First-principles data

GGA-PBE predicts that Ni₃Fe in Fm-3m, no. 225 has a theoretical density of 8.590 g/cm³, a mean NN distance of 2.442 Å, an a of 5.639 Å and a shortest Ni–X distance (X any atom) of 2.442 Å.